Calculations on Pd3PtS4 in Fmmm with WC (remark: doubtful: it includes the strain energy of another functional's geometry) yield a mixing enthalpy with respect to P42/mmc PtS and P42/mmc PdS of -0.851 meV per atom.
With SOGGA, we obtain for Sc3TiCu4 in P4/mmm a theoretical E_gap of 0.0 eV.
With DFT-r2SCAN, we obtain for Pb3S2Br2 in C2/m a unit cell dimension a of 13.98 angstrom, a lattice parameter b of 4.229 angstrom, a c of 8.041 angstrom, a calculated density of 6.018 g cm⁻³, a mean nearest-neighbor separation of 2.873 angstrom and a lattice parameter β (conventional cell) of 100.9 degrees.
Calculations on NaLi7O4 in Imm2 with MACE-MPA-0+D3(BJ) (machine-learned potential) yield a heat of formation of -1.9 eV/atom.
With DFT-r2SCAN, we obtain for MgPd5Al4 in P4/mmm a unit cell dimension a of 3.058 angstrom, a c of 15.57 angstrom, a calculated density of 7.577 g cm⁻³ and a mean nearest-neighbor separation of 2.634 angstrom.
Calculations on Mg2CuGaSe4 in I-42m (under uniaxial strain of +2.4% in the [110] direction, other dimensions fixed) with HISS+SOC yield a theoretical direct gap E_g,dir of 2.512 eV.
Calculations on CsAcTeSe in R3m with AM05 yield a hole effective mass (harmonic mean over directions) of 0.682 m_0.
Calculations on SrCa4CdSe6 in C2/m with DFT-r2SCAN yield a unit cell dimension a of 7.270 angstrom, a lattice parameter b of 12.70 angstrom, a c of 7.266 angstrom, a calculated density of 4.368 g cm⁻³, a mean nearest-neighbor separation of 2.917 angstrom and a lattice parameter β (conventional cell) of 109.0 degrees.
Calculations on SrInS2Cl in C2/m with evGW0@r2SCAN yield a theoretical direct gap E_g,dir of 3.618 eV.
Calculations on Ca4La2AlInO2 in I4/mmm with HISS (remark: without LO-TO splitting) yield a highest Γ-point phonon frequency of 333 cm^-1.
Calculations on AgAu2TeSe3I in Cm (+1.5% uniaxial strain along [001]) with PET-OMAD-S (machine-learned potential) yield a softest optical mode frequency at q = 0 (negative if unstable) of 12.85 cm^-1.
Calculations on SrZn3Ga in I4mm with MACE-MPA-0 (machine-learned potential) yield a Voigt–Reuss–Hill shear modulus of 22.56 GPa, a Hill Young's modulus E_H of 58.34 GPa, a C11 of 82.45 GPa, a C12 of 18.32 GPa, a C13 of 39.48 GPa and a C33 of 62.97 GPa.
Calculations on Cs2NaAlH6 in Fm-3m with DFT-r2SCAN (remark: without LO-TO splitting) yield a highest Γ-point phonon frequency of 1435 cm^-1.
With PBEsol+DMFT, we obtain for Hf4Mn in I4/m a largest long-lived d-shell local moment in the paramagnetic state of 0.147 μB, a largest instantaneous d-electron local moment of 1.781 μB and a quasiparticle mass renormalisation of 1.056.
With DFT-PBEsol, we obtain for NbVCo2Sb2 in P-4m2 a net magnetization of 0.3 μ_B/atom.
With MACE-MPA-0 (machine-learned potential), we obtain for Hf2SbS in R3m a C44 of 79.47 GPa, a Poisson's ratio ν_H in the Hill approximation of 0.313, a polycrystalline P-wave velocity of 4.088 km s⁻¹, an aggregate shear-wave velocity V_S of 2.134 km s⁻¹ and a θ_D from the mean sound velocity of 260.9 K.